Calculated properties

Crystal & Space group & Case & Theory & Mean electron effective mass [electron masses] \\
\hline
orthorhombic InAl₂N₃ & Cmc2₁, orthorhombic & - & DFT-r2SCAN & 0.28 \\
MgZnO2 & Pm & -1% biaxial strain in the (010) plane & vdW-DF-cx & 0.26 \\
orthorhombic GeHf₂O₆ & C222, orthorhombic & (100) in-plane biaxial strain of +2%, no out-of-plane cell relaxation & PW91 & 0.71 \\
rhombohedral AuAsO₂ & R3̄m, rhombohedral & - & DFT-PBE & 0.41 \\